DFT results

We ran r2SCAN+rVV10 on a ferroelectric o-phase (Pca21) Hf0.5Zr0.5O2 (001) layer between two grounded Ta-terminated TaN (111) contacts (8 cation planes thick, ordered alloy, rock-salt TaN strained to fit the film, abrupt single-domain model, polarization counted from cubic fluorite, with 1/2 N added for each outermost cation at its top interface, polarized away from the top interface, at the interface that the polarization points toward) (remark: not checked against measurements; an electrode reconstructed) and found that its number of contacts per unit area between film Hf and electrode Ta atoms is 15.1 per nm², its min. contact length (film Hf to electrode Ta) is 2.91 Å and its interatomic distance averaged over Hf(film)···Ta(electrode) contacts is 3.35 Å.